First-principles data

MgMnO$_{6}$Ti$_{2}$ [R3] / derived from displacements and Berry phases for the dielectric response (r2SCAN+U) / lowest polar phonon frequency 183 1/cm
BaO$_{6}$Sr$_{5}$ [C2/m] / HSE06 with independent particles, at long wavelengths / long-wavelength birefringence in the independent-particle approximation with HSE06 bands 0.001 / zero-frequency refractive index n(0) from HSE06 bands in the IPA 1.82
zincospiroffite (O$_{8}$Te$_{3}$Zn$_{2}$) / Boltzmann equation in r2SCAN / off-diagonal share of the lattice thermal conductivity at room temperature from r2SCAN Boltzmann transport 24.45 % / anisotropy factor κ$_{lat}$(max)/κ$_{lat}$(min) at room temperature from the BTE with the r2SCAN meta-GGA 1.50 / lattice thermal conductivity along the least conductive direction at room temperature (r2SCAN) 1.51 W m-1 K-1 / average phonon linewidth-to-frequency ratio at room temperature from the Boltzmann transport equation with r2SCAN 3.68 % / average κ$_{L}$ at room temperature (BTE, r2SCAN) 1.81 W m-1 K-1
eta-carbide-type OTi$_{3}$Zn$_{3}$ / r²SCAN / E$_{f}$ -1.0 eV per atom
Ca3BN3 [P4/mmm], temperature: 300 / Boltzmann equation in PET-MAD, on a structure that the potential relaxed and DFT didn't / relative weight of the Wigner coherence term in κ$_{lat}$ at room temperature (BTE with an ML interatomic potential) 2.27 % / four-phonon scattering fraction for heat-carrying phonons at room temperature (BTE, MLIP) 13.2 % / Λ at κ$_{cum}$/κ$_{L}$ = 0.5 (MLP-based phonon BTE, 300 K) 18.8 nm / aa component of the lattice thermal conductivity tensor at room temperature (phonon Boltzmann equation, ML interatomic potential) 12.61 W m-1 K-1 / lattice thermal conductivity along the b axis at room temperature from the Boltzmann transport equation with a machine-learning potential 12.61 W m-1 K-1 / c-axis κ$_{lat}$ at room temperature from Boltzmann transport with a machine-learned force field 5.09 W m-1 K-1
AlGa$_{4}$Ir(100) slab [I4/mcm] / r²SCAN / E$_{vac}$ − E$_{F}$ 4.5 eV
Cs2GeTe4 [Pnma] / HSE06+D3 / net spin moment 0.0 Bohr magnetons per atom
Ca$_{2}$GaNSn [P2$_{1}$/m] / HSE (remark: without scattering by electrons; metallic, and in good metals electrons carry most of the heat; the lattice part leaves out scattering by electrons, so may be too high) / κ$_{L}$ along a at room temperature (HSE06, BTE) 2.31 W m-1 K-1 / κ$_{L}$ along b at room temperature (BTE, HSE06) 1.82 W m-1 K-1 / BTE-predicted c-direction phonon thermal conductivity κ$_{ph}$ at room temperature in HSE06 1.12 W m-1 K-1 / average lattice thermal conductivity without isotope scattering at room temperature from the Boltzmann transport equation using HSE06 1.79 W m-1 K-1 / lattice thermal conductivity along the most conductive direction at room temperature from the Boltzmann transport equation with HSE06 2.42 W m-1 K-1